HSE06 predicts that V_O–Cl complex near the a-HfO₂/a-SiO₂ interface (5.5 Å from interface 1 on the amorphous HfO₂ side) (remark: one site in one model; this method missed its lab check) has an isotropic Hf-177 hyperfine coupling of the atom with the most spin (charge state 0) of 62.9 MHz.

HSE06 on r2SCAN geometries predicts that a Ga atom (bonded to 4 O; 2.56 Å from the defect) at interstitial H (charge -1; as a hydroxyl; nearest metals Ga at 2.3 Å, Ga at 2.6 Å, Zn at 2.6 Å, Ga at 2.7 Å and In at 2.9 Å) in non-crystalline In–Ga–Zn oxide with [In]:[Ga]:[Zn] = 3:2:1 (remark: such values missed their lab check; a learned potential made the glass; it may ionize in a larger cell; metals trap two of the electrons, and in HSE06 such forms are almost never as stable as charge +1) has a quadrupole coupling C_Q of ⁷¹Ga of -25.5 MHz.

harmonic transition-state theory on optB88-vdW//rev-vdW-DF2 gives the dissociation of Si₃H₈* into SiH₃SiH₂* and SiH₃* on the Si-terminated TaSi₂(101̄2) slab precovered by CH₃ at 7.9 per nm² (A = 1.53 nm²) (remark: the same calculation in rev-vdW-DF2 missed its lab check on clean surfaces' barriers; the layer has a lower arrangement that the search missed; the surface itself rearranges; counts from the reactant's rearranged layer; the top may be too high, as its layer is in a higher form than the reactant's; any barrier to entering the layer is left out; further bonds break past the saddle) a log10 of the reaction probability per collision from the gas (300 °C, if the layer doesn't block it) of -13.0.

HSE06 gives a C–Ti defect pair (C_Si–Ti_Si) in beta-trisilicon tetranitride (charge -3, spin 1/2, about C1 symmetry, nucleus: C with 3 N at 1.43 to 1.51 Å and 1 Si at 1.88 Å, part of the defect, 3.12 Å from the atom with the most spin) an isotropic ¹³C hyperfine coupling a of 2.65 MHz, an axial ¹³C hyperfine coupling b (A∥ = a + 2b) of 0.55 MHz and a net spin on the atom (in its Voronoi cell) of -0.001 electrons.

CCSD(T)//ωB97X-D3(BJ) gives the gas-phase ion-pair formation e⁻ + BBr3(NHMe2) → BBr2(NHMe2)⁺ + Br⁻ + e⁻ (remark: not checked against measurements) a thermochemical threshold energy at 0 K of 6.19 eV.

r2SCAN molecular dynamics predicts that one impact of a neutral 50 eV Kr atom on clean Si(100) (p(2×2), buckled dimers) (perpendicular impact on a slab at 0 K, lateral offsets of 1.79 Å from an uppermost Si and 0.84 Å from Si lying 1.4 Å below the top, depth positive below the highest host atom) (remark: one trajectory, not a mean) has a depth of the projectile (at 1.2 fs) of -3.42 Å, a depth of the projectile (at 7.3 fs) of -2.77 Å, a depth of the projectile (at 13.3 fs) of -2.12 Å, a depth of the projectile (at 19.5 fs) of -1.47 Å, a depth of the projectile (at 25.7 fs) of -0.82 Å and a depth of the projectile (at 32.3 fs) of -0.18 Å.

PBEsol on r2SCAN+rVV10 geometries predicts that a shorted FeCAP made of (001)-oriented Pca21 ZrO₂ and (111)-oriented, titanium-terminated TiN electrodes (8 cation planes thick, rock-salt TiN strained to fit the film, abrupt single-domain model, polarization counted from cubic fluorite, with 1/2 O added and 1/2 H added for each outermost cation at its top interface, polarized away from the top interface) (remark: the same calculation in HSE06 missed its lab check; a band edge is near the Fermi level in r2SCAN+rVV10, so carriers may spill into the film; electrons in the film probably pin an interface's barrier) has an electron barrier (interface that the polarization points away from) of 0.70 eV, an electron barrier (interface that the polarization points toward) of 0.22 eV, a hole barrier (interface that the polarization points away from) of 3.16 eV and a hole barrier (interface that the polarization points toward) of 3.64 eV.

r2SCAN predicts that a Si–O defect pair (Si_C–Oᵢ) in 4H-carborundum (cubic-like C lattice site (k), N↑ − N↓ = 0 at charge +2 and 1 at charge +1 (moments in μB), local-minimum but not lowest-energy structure at charge +2) (remark: one charge is never the lowest (negative U)) has a mass-weighted displacement ΔQ between the charge states (+2/+1) of 3.67 amu^½ Å and a largest displacement of an atom between the charge states (+2/+1) of 0.44 Å.

transition-state theory on ωB97M-V//r2SCAN+rVV10 predicts that the ligand transfer F* + SiF2Cl2 → Cl* + SiF3Cl, which hands Cl to a top La atom (originally bonded to 9 F) on LaF₃ (0001) (cell area 1.33 nm²) (remark: r2SCAN+rVV10 missed its lab check on barriers; a higher saddle may lie on the way; other bonds change too; the saddle covers only a later part of the step) has a log10 of the rate of crossing the barrier in s⁻¹ (from the gas at 1 Torr, per free site, 250 °C) of 4.0, a log10 of the rate of crossing the barrier in s⁻¹ (from the gas at 1 Torr, per free site, 350 °C) of 3.4, a log10 of the rate constant of crossing the barrier in s⁻¹ (from the adsorbed state, 150 °C) of 7.2, a log10 of the rate constant of crossing the barrier in s⁻¹ (from the adsorbed state, 250 °C) of 8.3 and a log10 of the rate constant of crossing the barrier in s⁻¹ (from the adsorbed state, 350 °C) of 9.0.

r2SCAN predicts that TiO2 in I41/amd (anatase structure, in tension along [100], other stresses relaxed) (remark: past the first instability in r2SCAN) has a transverse strain (along [010], at 20% tensile strain) of -2.9 %, a transverse strain (along [010], at 22.5% tensile strain) of -3.0 %, a transverse strain (along [010], at 25% tensile strain) of -3.2 % and a transverse strain (along [010], at 27.5% tensile strain) of -3.3 %.

PBEsol on HSE06 geometries predicts that a Hf–N defect pair (Hf_Zr–N_O) in monoclinic zirconium oxide in P2₁/c (charge +2, spin 1/2, on the O site with 3 Zr at a mean 2.09 Å, about C1 symmetry, nucleus: Zr with 7 O at 2.03 to 2.29 Å, 3.12 Å from the atom with the most spin) (remark: the isotropic part lacks core polarization) has an axial ⁹¹Zr hyperfine coupling b (A∥ = a + 2b) of -3.55 MHz.

ωB97M-V//ωB97X-D3(BJ) gives gaseous In(OH)(Me-amd) (name: (N,N'-dimethylacetamidinato)(hydroxo)indium) (remark: not checked against measurements) an adiabatic ionization energy of 6.12 eV.

B3LYP-D4/C-PCM predicts that H₃O⁺-mediated Al–N bond hydrolysis in Al(OH)₂(H₂O)–NH₂ (AlN cluster model) in aqueous solution (with 3 extra water molecules treated explicitly, 1 mol L⁻¹ etchant, via hydrolysis) (remark: this method missed its lab check; the metal has fewer neighbors than in many solids, so may react far more easily than its film; the metal may hold too few waters; ωB97M-V's barriers on metals are below measured ones) has a Gibbs energy rise at 25 °C (between the two points that set ωB97M-V's barrier) of 37.2 kJ/mol.

DD-PBE0 on HSE06 geometries gives a Si–W defect pair (Si_Hf–W_Hf) in hafnium zirconate in Pc (polar orthorhombic phase, Hf and Zr in alternate (001) planes, charge -1, spin 3/2, about C1 symmetry, nucleus: Zr with 7 O at 2.05 to 2.28 Å, 3.42 Å from the atom with the most spin) a net spin on the atom (in its Voronoi cell) of 0.014 electrons.

binary-encounter-Bethe (BEB) theory on G0W0 levels//ωB97X-D3(BJ) predicts that gaseous InMe2(dmae) (name: (2-dimethylaminoethoxo)dimethylindium) (remark: not checked against measurements) has a total electron-impact ionization cross section at 70 eV of 26.8 Å², a total electron-impact ionization cross section at 100 eV of 26.3 Å², a total electron-impact ionization cross section at 200 eV of 21.3 Å², a total electron-impact ionization cross section at 500 eV of 12.7 Å² and a total electron-impact ionization cross section at 1000 eV of 7.77 Å².

r2SCAN+rVV10 with HSE06 band edges gives Li on Mo's site in 2H-MoSe2 in P63/mmc (in the growth that favours it most, with chemical potentials relative to the elements of -2.13 eV for Li and -2.27 eV for Mo) (remark: an unsure finite-size correction; not checked against measurements) a formation energy with Fermi level at valence band top (charge -4) of 7.93 eV.

r2SCAN predicts that C replacing Y in orthorhombic yttrium trifluoride in Pnma has a distance from the C atom to its nearest neighbour, F (charge -3) of 1.31 Å, a displacement of the C atom from the lattice site (charge -3) of 2.05 Å, a distance from the C atom to its nearest neighbour, F (charge -4) of 1.38 Å, a displacement of the C atom from the lattice site (charge -4) of 2.31 Å, a distance from the C atom to its nearest neighbour, F (charge -5) of 1.63 Å and a displacement of the C atom from the lattice site (charge -5) of 3.81 Å.

r2SCAN+rVV10 gives polar orthorhombic (Pca21) HfO2 with Sn on 6.25% of the cation sites ((001) film at 0% biaxial strain, one quasi-random Hf30Sn2O64 cell, uniform polarization reversal through the tetragonal structure) a mean travel of the anions relative to the cations of 0.561 Å and an effective charge of an anion over its travel of -1.94 e.

r2SCAN ΔSCF on r2SCAN+rVV10 geometries predicts that a Sb atom (in C4H12N2Sb; bonded to 2 N, and to O of the surface) of the adsorbed product of the step O-H* + Sb(NMe2)3 → O-Sb(NMe2)2* + HNMe2 on hydroxylated α-Al₂O₃(0001) (15.3 bridging OH/nm²) (coverage = 0.73/nm2) (remark: not checked against measurements; the product may have lower forms) has an initial-state part of the Sb 3d5/2 shift (relative to Sb bonded to 3 N in gaseous Sb(NMe2)3) of 0.08 eV.

ωB97X-D3(BJ) gives the reactant complex of the gas-phase ligand exchange SiH2(CH3)(N(CH3)2) + AlH3 → SiH3N(CH3)2 + AlH2(CH3) (singlet) a Si-C distance (bond that the reaction breaks) of 1.85 Å, a Si-C Mayer bond order (bond that the reaction breaks) of 1.15, a Al-H distance (bond that the reaction breaks) of 1.61 Å, a Al-H Mayer bond order (bond that the reaction breaks) of 0.94, a Si-H distance (bond that the reaction forms) of 3.08 Å and a Si-H Mayer bond order (bond that the reaction forms) of 0.02.

DD-r2SCAN gives Cr replacing Zn in wurtzite zinc(II) oxide in P6₃mc (lowest formation energy configuration for each q) (remark: not checked against measurements) a lowest principal value of the elastic dipole (positive if it expands the crystal) (charge +2, Fermi level at the valence band top) of 3.6 eV, a middle principal value of the elastic dipole (positive if it expands the crystal) (charge +2, Fermi level at the valence band top) of 6.2 eV and a highest principal value of the elastic dipole (positive if it expands the crystal) (charge +2, Fermi level at the valence band top) of 6.2 eV.

transition-state theory on PBEsol gives a niobium adatom on titanium (0001) (remark: the same calculation in r2SCAN+rVV10 missed its lab check on barriers; the program warned about an electronic state; functionals disagree on its spin; only a scale, as the barrier is under 3 kT) a rate per path of hopping in the easiest direction (25 °C) of 6.3e+11 s⁻¹, a rate per path of hopping in the easiest direction (100 °C) of 8.5e+11 s⁻¹, a rate per path of hopping in the easiest direction (250 °C) of 1.2e+12 s⁻¹ and a rate per path of hopping in the easiest direction (400 °C) of 1.4e+12 s⁻¹.

LAK on r2SCAN geometries predicts that an H atom (of a hydroxyl; nearest O at 0.975 and 1.91 Å; its O has In at 2.09 Å (which has 6 O), Zn at 2.12 Å (4 O), In at 2.34 Å (5 O)) at interstitial H (charge -1; as a hydroxyl; nearest metals Zn at 2.4 Å, In at 2.4 Å, Zn at 2.4 Å, In at 2.5 Å and Zn at 2.9 Å) in amorphous In-Ga-Zn oxide (In:Ga:Zn = 5:1:6) (remark: such values missed their lab check, which had only other elements; a learned potential made the glass; the structure isn't a minimum in HSE06; it may ionize in a larger cell; metals trap two of the electrons, and in HSE06 such forms are almost never as stable as charge +1) has a quadrupole coupling C_Q of ²H of 0.265 MHz and a field-gradient asymmetry η of 0.01.

r2SCAN gives an O vacancy with added H near the interface of amorphous HfO2 on amorphous InGaZnO4 (5.7 Å into the amorphous HfO2 from interface 1) (remark: one site in one model; a lower structure may be missing; the passivant doesn't stay bonded at the defect; includes a wider rearrangement of the stack; not checked against measurements) a binding energy (positive if bound) relative to interstitial H 5.6 Å into the amorphous HfO2 (Fermi level at the VBM of amorphous InGaZnO4) of 0.14 eV, a binding energy (positive if bound) relative to interstitial H 5.6 Å into the amorphous HfO2 (Fermi level at mid-gap of amorphous InGaZnO4) of 0.14 eV and a binding energy (positive if bound) relative to interstitial H 5.6 Å into the amorphous HfO2 (Fermi level at the CBM of amorphous InGaZnO4) of 0.14 eV.